DFT-PBEsol predicts that PbCs2Se3 in C2/m has a distance from lead to the closest atom in its first coordination shell of 2.565 angstrom and a maximum first-shell bond length around lead of 2.712 angstrom.